DFT results

- bare TiN(100), surface Ti atom (bonded to 5 N, and to Cl of the adsorbate; level with the adsorbate-free surface's top heavy atom; one of 4 alike) beside intact adsorbed ZrCl4, coverage 0.86 per nm²: r2SCAN ΔSCF on r2SCAN+rVV10 geometries (remark: its lab check passed, but had no case like this) Ti 2p3/2 relative binding energy (substrate line set to zero) 0.09 eV, initial-state contribution to the substrate-referenced titanium 2p3/2 binding-energy shift 0.15 eV, relaxation contribution to the Ti 2p3/2 chemical shift with respect to the substrate peak -0.06 eV